Relaxed structures from a DFT study of the etch step (*Si)(*SiH)2SiF + F(g) → (*SiH)2SiF2 + *Si• (F• breaking the Si-Si back bond) on Si(110), with one H on each top Si atom

They can include metastable forms, forms that only their symmetry keeps from distorting, and reference structures, such as a clean host or a free molecule. Many lattices were held, and may come from another functional. Learned potentials proposed many of the starting structures, and made any amorphous part.

A slab (2 F, 23 H and 60 Si atoms, net moment 1 μB), relaxed in r2SCAN+rVV10 with the first 24 atoms held:
85
Lattice="11.531 0 0 0 10.8715 0 0 0 25" pbc="T T F"
H 0 0.874 6
H 3.844 0.874 6
H 7.687 0.874 6
H 1.922 3.203 6
H 5.766 3.203 6
H 9.609 3.203 6
H 0 6.309 6
H 3.844 6.309 6
H 7.687 6.309 6
H 1.922 8.639 6
H 5.766 8.639 6
H 9.609 8.639 6
Si 0 0 7.214
Si 3.844 0 7.214
Si 7.687 0 7.214
Si 1.922 4.077 7.214
Si 5.766 4.077 7.214
Si 9.609 4.077 7.214
Si 0 5.436 7.214
Si 3.844 5.436 7.214
Si 7.687 5.436 7.214
Si 1.922 9.513 7.214
Si 5.766 9.513 7.214
Si 9.609 9.513 7.214
Si 3.848 1.364 9.123
Si 7.689 1.361 9.132
Si 11.525 1.364 9.123
Si 1.922 2.71 9.12
Si 5.768 2.722 9.143
Si 9.606 2.721 9.128
Si -0.001 6.792 9.124
Si 3.846 6.798 9.117
Si 7.685 6.79 9.132
Si 9.608 8.15 9.124
Si 1.92 8.154 9.126
Si 5.769 8.155 9.125
Si 3.848 0.01 11.039
Si 11.519 0.015 11.044
Si 1.923 4.061 11.038
Si 0.005 5.415 11.028
Si 3.839 5.426 11.018
Si 7.684 5.422 11.049
Si 1.916 9.541 11.024
Si 5.776 9.534 11.029
Si 9.609 9.511 11.036
Si 7.699 0.014 11.059
Si 5.762 4.07 11.085
Si 9.606 4.064 11.058
Si 0.025 6.787 12.923
Si 3.845 6.845 12.874
Si 9.624 8.114 12.924
Si 1.913 8.185 12.931
Si 5.771 8.172 12.931
Si 3.834 1.342 12.977
Si 7.688 1.335 13.015
Si 11.517 1.362 12.976
Si 1.918 2.708 12.963
Si 5.744 2.704 13.022
Si 9.594 2.729 12.999
Si 7.672 6.792 12.952
Si 1.951 4.1 14.849
Si 0.035 5.456 14.845
Si 3.792 5.524 14.763
Si 9.644 9.44 14.836
Si 9.63 4.144 14.886
Si 7.694 5.505 14.913
Si 1.927 9.512 14.867
Si 5.767 9.485 14.868
Si 3.855 10.842 14.881
Si 7.727 10.763 14.89
Si 11.526 10.837 14.865
Si 6.079 3.799 15.104
F 7.029 2.699 15.834
H 0.061 6.341 16.048
H 3.925 6.33 16.01
H 9.672 8.563 16.045
H 11.496 0.82 16.09
H 3.861 0.851 16.088
H 1.986 3.272 16.09
H 9.669 3.299 16.113
H 7.722 6.403 16.105
H 1.914 8.614 16.061
H 5.737 8.58 16.056
H 7.813 0.603 16.189
F 4.961 3.781 16.288

A slab (2 F, 23 H and 60 Si atoms, net moment 1 μB), relaxed in r2SCAN+rVV10 with the first 24 atoms held:
85
Lattice="11.531 0 0 0 10.8715 0 0 0 25" pbc="T T F"
H 0 0.874 6
H 3.844 0.874 6
H 7.687 0.874 6
H 1.922 3.203 6
H 5.766 3.203 6
H 9.609 3.203 6
H 0 6.309 6
H 3.844 6.309 6
H 7.687 6.309 6
H 1.922 8.639 6
H 5.766 8.639 6
H 9.609 8.639 6
Si 0 0 7.214
Si 3.844 0 7.214
Si 7.687 0 7.214
Si 1.922 4.077 7.214
Si 5.766 4.077 7.214
Si 9.609 4.077 7.214
Si 0 5.436 7.214
Si 3.844 5.436 7.214
Si 7.687 5.436 7.214
Si 1.922 9.513 7.214
Si 5.766 9.513 7.214
Si 9.609 9.513 7.214
Si 0.002 1.363 9.125
Si 3.84 1.359 9.125
Si 7.691 1.358 9.125
Si 1.923 2.723 9.131
Si 5.766 2.711 9.115
Si 9.611 2.72 9.126
Si 0.002 6.792 9.128
Si 3.843 6.793 9.139
Si 7.689 6.801 9.121
Si 1.919 8.151 9.128
Si 5.764 8.15 9.123
Si 9.614 8.153 9.126
Si -0.001 0.009 11.045
Si 5.769 4.085 11.015
Si 9.609 4.089 11.036
Si 7.689 5.444 11.037
Si 1.91 9.507 11.046
Si 5.762 9.509 11.038
Si 9.619 9.506 11.047
Si 3.834 10.856 11.03
Si 7.69 10.854 11.032
Si 1.926 4.085 11.051
Si 0.004 5.443 11.054
Si 3.848 5.439 11.073
Si 3.832 1.337 12.942
Si 7.697 1.338 12.947
Si 5.756 2.669 12.879
Si 9.593 2.728 12.944
Si 11.525 1.389 12.951
Si 1.938 2.725 12.964
Si 0.012 6.788 12.987
Si 3.863 6.801 13.001
Si 7.686 6.809 12.952
Si 1.925 8.168 12.982
Si 5.769 8.172 12.97
Si 9.62 8.153 12.973
Si 5.772 4.062 14.739
Si 3.842 0.011 14.875
Si 7.683 0 14.875
Si 11.511 0.035 14.856
Si 1.93 4.05 14.9
Si 9.576 4.077 14.86
Si 7.663 5.44 14.854
Si 11.518 5.388 14.882
Si 5.76 9.536 14.882
Si 9.609 9.537 14.87
Si 1.9 9.576 14.873
Si 3.514 5.78 15.108
H 2.63 6.826 15.707
H 3.85 0.905 16.07
H 7.694 0.893 16.072
H 11.502 0.904 16.071
H 1.911 3.169 16.105
F 5.65 3.154 16.066
H 9.552 3.2 16.069
H 11.514 6.25 16.102
H 7.62 6.279 16.086
H 5.756 8.651 16.086
H 9.626 8.673 16.089
H 1.849 8.777 16.129
F 4.622 5.763 16.318

A slab (2 F, 23 H and 60 Si atoms, net moment 1 μB), relaxed in r2SCAN+rVV10 with the first 24 atoms held:
85
Lattice="11.531 0 0 0 10.8715 0 0 0 25" pbc="T T F"
H 0 0.874 6
H 3.844 0.874 6
H 7.687 0.874 6
H 1.922 3.203 6
H 5.766 3.203 6
H 9.609 3.203 6
H 0 6.31 6
H 3.844 6.31 6
H 7.687 6.31 6
H 1.922 8.639 6
H 5.766 8.639 6
H 9.609 8.639 6
Si 0 0 7.214
Si 3.844 0 7.214
Si 7.687 0 7.214
Si 1.922 4.077 7.214
Si 5.766 4.077 7.214
Si 9.609 4.077 7.214
Si 0 5.436 7.214
Si 3.844 5.436 7.214
Si 7.687 5.436 7.214
Si 1.922 9.513 7.214
Si 5.766 9.513 7.214
Si 9.609 9.513 7.214
Si 0 1.358 9.127
Si 3.842 1.358 9.129
Si 7.689 1.358 9.13
Si 1.921 2.717 9.127
Si 5.766 2.711 9.115
Si 9.61 2.717 9.127
Si 0 6.794 9.128
Si 3.842 6.798 9.127
Si 7.688 6.798 9.127
Si 1.92 8.154 9.127
Si 5.765 8.154 9.127
Si 9.61 8.154 9.127
Si 0 -0.001 11.046
Si 1.921 4.077 11.044
Si 5.764 4.09 11.019
Si 9.609 4.077 11.043
Si 0 5.435 11.047
Si 3.84 5.437 11.043
Si 7.69 5.436 11.043
Si 1.917 9.507 11.049
Si 5.765 9.512 11.047
Si 9.614 9.507 11.049
Si 3.841 10.866 11.046
Si 7.69 10.866 11.046
Si 5.766 2.666 12.854
Si -0.001 1.366 12.959
Si 3.84 1.355 12.974
Si 7.69 1.355 12.974
Si 1.926 2.717 12.96
Si 9.604 2.717 12.959
Si 3.852 6.79 12.963
Si 7.677 6.789 12.962
Si 11.53 6.786 12.971
Si 1.922 8.145 12.967
Si 9.607 8.145 12.967
Si 5.764 8.157 12.967
Si 1.924 4.064 14.877
Si 9.604 4.064 14.877
Si 11.529 5.404 14.874
Si 1.918 9.526 14.868
Si 5.765 9.518 14.881
Si 9.612 9.526 14.868
Si -0.001 10.869 14.861
Si 3.844 10.86 14.885
Si 7.686 10.861 14.885
Si 3.74 5.546 14.955
Si 7.788 5.545 14.955
Si 5.764 4.698 15.814
F 5.764 3.094 15.916
H 3.393 6.56 16.001
H 8.136 6.56 15.999
H -0.001 0.867 16.076
H 3.837 0.863 16.094
H 7.692 0.863 16.095
H 1.924 3.193 16.09
H 9.604 3.191 16.089
H 11.53 6.271 16.09
H 5.766 8.632 16.086
H 1.897 8.671 16.092
H 9.634 8.672 16.092
F 5.764 5.152 17.352

A slab (2 F, 23 H and 60 Si atoms, net moment 1 μB), relaxed in r2SCAN+rVV10 with the first 24 atoms held:
85
Lattice="11.531 0 0 0 10.8715 0 0 0 25" pbc="T T F"
H 0 0.874 6
H 3.844 0.874 6
H 7.687 0.874 6
H 1.922 3.203 6
H 5.766 3.203 6
H 9.609 3.203 6
H 0 6.309 6
H 3.844 6.309 6
H 7.687 6.309 6
H 1.922 8.639 6
H 5.766 8.639 6
H 9.609 8.639 6
Si 0 0 7.214
Si 3.844 0 7.214
Si 7.687 0 7.214
Si 1.922 4.077 7.214
Si 5.766 4.077 7.214
Si 9.609 4.077 7.214
Si 0 5.436 7.214
Si 3.844 5.436 7.214
Si 7.687 5.436 7.214
Si 1.922 9.513 7.214
Si 5.766 9.513 7.214
Si 9.609 9.513 7.214
Si 0 1.358 9.128
Si 3.845 1.357 9.132
Si 7.686 1.357 9.132
Si 1.923 2.715 9.128
Si 5.765 2.713 9.117
Si 9.608 2.715 9.128
Si 0 6.79 9.129
Si 3.842 6.797 9.129
Si 7.69 6.797 9.128
Si 1.919 8.152 9.126
Si 5.766 8.154 9.129
Si 9.613 8.152 9.126
Si 1.925 4.074 11.048
Si 5.765 4.084 11.025
Si 9.606 4.074 11.048
Si 0 5.429 11.048
Si 3.844 5.435 11.046
Si 7.687 5.435 11.045
Si 1.919 9.506 11.047
Si 5.766 9.514 11.049
Si 9.612 9.506 11.046
Si 0 10.869 11.046
Si 3.841 10.868 11.052
Si 7.69 10.868 11.052
Si 5.766 2.67 12.871
Si 0.001 1.368 12.958
Si 3.842 1.352 12.985
Si 7.69 1.352 12.985
Si 1.929 2.716 12.967
Si 9.603 2.716 12.967
Si 0 6.783 12.969
Si 3.854 6.787 12.967
Si 7.678 6.787 12.967
Si 1.923 8.143 12.965
Si 9.608 8.143 12.965
Si 5.766 8.155 12.968
Si 1.927 4.065 14.884
Si 9.605 4.066 14.884
Si 0 5.405 14.874
Si 1.916 9.519 14.869
Si 5.767 9.512 14.885
Si 9.617 9.519 14.869
Si 0.001 10.867 14.856
Si 3.843 10.853 14.895
Si 7.69 10.854 14.895
Si 3.741 5.55 14.966
Si 7.791 5.551 14.966
Si 5.766 4.705 15.829
F 5.766 3.102 15.941
H 3.384 6.568 16.006
H 8.148 6.569 16.005
H 3.835 0.847 16.111
H 7.697 0.847 16.111
H 0.001 0.862 16.073
H 1.922 3.195 16.097
H 9.61 3.196 16.098
H 0.001 6.278 16.087
H 5.767 8.618 16.084
H 1.878 8.657 16.088
H 9.655 8.657 16.088
F 5.766 5.171 17.364
